DFT results

(110)-oriented rock-salt SnAs surface, 12.1 Å thick film; MACE-MPA-0 (machine-learned potential); γ_surf: 0.39 J m-2
t-HfO2; HSE06@PBE; computed bandgap: 6.41 eV [measured: HfO2 (amorphous): band gap = 5.7 eV (electron energy loss spectroscopy)]